Task: estimate the B3LYP-D4/C-PCM with 12 explicit outer waters result for aqueous C10H13N2O8³⁻ (singlet, protonated at amine N; ligand, in any protonation state: ethylenediaminetetraacetate).
Answer: mean number of hydrogen bonds donated to the outer waters 0.0 and mean number of hydrogen bonds accepted from the outer waters 12.7

Q: What does B3LYP-D4/C-PCM with 12 explicit outer waters give for C₃H₁₁N₂(1+) (solvent: water) (singlet, protonated at amine N; ligand, in any protonation state: 1,3-diaminopropane)?
A: The mean number of hydrogen bonds donated to the outer waters is 2.7 and the mean number of hydrogen bonds accepted from the outer waters is 1.

Task: estimate the B3LYP-D4/C-PCM with 12 explicit outer waters result for aqueous C2H6NO2⁺ (singlet, protonated at amine N and carboxyl O; ligand, in any protonation state: glycinate) (remark: a structure keeps a stray imaginary mode).
Answer: mean number of hydrogen bonds donated to the outer waters 4 and mean number of hydrogen bonds accepted from the outer waters 2

Task: estimate the B3LYP-D4/C-PCM with 12 explicit outer waters result for C₇H₇N₂(1+) (solvent: water) (singlet, protonated at ring N ×2; ligand, in any protonation state: benzimidazole).
Answer: mean number of hydrogen bonds donated to the outer waters 2 and mean number of hydrogen bonds accepted from the outer waters 0.0

Task: estimate the B3LYP-D4/C-PCM with 12 explicit outer waters result for C₅H₆N(1+) (solvent: water) (singlet; ligand, in any protonation state: pyridine).
Answer: mean number of hydrogen bonds donated to the outer waters 1 and mean number of hydrogen bonds accepted from the outer waters 0.0

Task: estimate the B3LYP-D4/C-PCM with 12 explicit outer waters result for C₆H₄NO₂⁻ dissolved in water (singlet; ligand, in any protonation state: picolinate).
Answer: mean number of hydrogen bonds donated to the outer waters 0.0 and mean number of hydrogen bonds accepted from the outer waters 5.3

Q: What does B3LYP-D4/C-PCM with 12 explicit outer waters give for C₅H₈NO₂⁻ dissolved in water (singlet; ligand, in any protonation state: L-prolinate)?
A: The mean number of hydrogen bonds donated to the outer waters is 0.0 and the mean number of hydrogen bonds accepted from the outer waters is 6.3.

Q: What does B3LYP-D4/C-PCM with 12 explicit outer waters give for NO₂⁻ dissolved in water (singlet; ligand, in any protonation state: nitrite)?
A: The mean number of hydrogen bonds donated to the outer waters is 0.0 and the mean number of hydrogen bonds accepted from the outer waters is 5.

Task: estimate the B3LYP-D4/C-PCM with 12 explicit outer waters result for aqueous C6H5O7³⁻ (singlet, protonated at alcohol O; ligand, in any protonation state: citrate).
Answer: mean number of hydrogen bonds donated to the outer waters 0.0 and mean number of hydrogen bonds accepted from the outer waters 11.3

Q: What does B3LYP-D4/C-PCM with 12 explicit outer waters give for C₂H₃O₂S⁻ dissolved in water (singlet, protonated at thiol S; ligand, in any protonation state: thioglycolate)?
A: The mean number of hydrogen bonds donated to the outer waters is 0.0 and the mean number of hydrogen bonds accepted from the outer waters is 5.3.

Task: estimate the B3LYP-D4/C-PCM with 12 explicit outer waters result for aqueous C2H5O7P2³⁻ (singlet, closed by a hydrogen bond from an acidic OH to another of its oxygens, protonated at alcohol O and phosphoryl O; ligand, in any protonation state: 1-hydroxyethane-1,1-diphosphonate).
Answer: mean number of hydrogen bonds donated to the outer waters 0.0 and mean number of hydrogen bonds accepted from the outer waters 12.7

Task: estimate the B3LYP-D4/C-PCM with 12 explicit outer waters result for the H₂CO₃ molecule in water (singlet, protonated at O ×2; ligand, in any protonation state: carbonate).
Answer: mean number of hydrogen bonds donated to the outer waters 2 and mean number of hydrogen bonds accepted from the outer waters 2.3

Q: What does B3LYP-D4/C-PCM with 12 explicit outer waters give for H₂NSO₃⁻ dissolved in water (singlet; ligand, in any protonation state: sulfamate)?
A: The mean number of hydrogen bonds donated to the outer waters is 2 and the mean number of hydrogen bonds accepted from the outer waters is 6.3.

Q: What does B3LYP-D4/C-PCM with 12 explicit outer waters give for aqueous C2H3O2⁻ (singlet; ligand, in any protonation state: acetate)?
A: The mean number of hydrogen bonds donated to the outer waters is 0.0 and the mean number of hydrogen bonds accepted from the outer waters is 5.3.

Q: What does B3LYP-D4/C-PCM with 12 explicit outer waters give for the C₂H₂O₄ molecule in water (singlet, protonated at carboxyl O ×2; ligand, in any protonation state: oxalate)?
A: The mean number of hydrogen bonds donated to the outer waters is 2 and the mean number of hydrogen bonds accepted from the outer waters is 3.

Task: estimate the B3LYP-D4/C-PCM with 12 explicit outer waters result for C₈H₄O₄²⁻(aq) (singlet; ligand, in any protonation state: phthalate).
Answer: mean number of hydrogen bonds donated to the outer waters 0.0 and mean number of hydrogen bonds accepted from the outer waters 8.3